bare TiN(100) vs. a-SiO₂, σ(OH) = 4.1 nm⁻², initial uptake of methoxo(methyl)bis(methylcyclopentadienyl)hafnium with no inhibitor, partial pressure of the precursor: 10 Pa; transition-state theory on optB88-vdW//r²SCAN+rVV10 (no better than guessing on published processes) (remark: r2SCAN+rVV10 missed its lab check on sticking probabilities; first steps on ideal surfaces, not a film's selectivity; one patch of a glass that a learned potential made; the limits are for a further step that takes 1 s or no time; the reference surface relaxed to a lower form; the slab has a lower form; this approach missed its lab check on selectivity; uptake on TiN(100) may be too high); lower end of the estimated range of log10 of the TiN(100) versus SiO₂ uptake-rate ratio at 150 °C: -3.4; lower end of the estimated range of log10 of the TiN(100) versus SiO₂ uptake-rate ratio at 250 °C: -6.8; lower end of the estimated range of log10 of the TiN(100) versus SiO₂ uptake-rate ratio at 350 °C: -9.0; upper end of the estimated range of log10 of the TiN(100)-to-SiO₂ uptake rate ratio at 150 °C: -0.8; upper end of the estimated range of log10 of the TiN(100)-to-SiO₂ uptake rate ratio at 250 °C: -2.1; upper end of the estimated range of log10 of the TiN(100)-to-SiO₂ uptake rate ratio at 350 °C: -3.0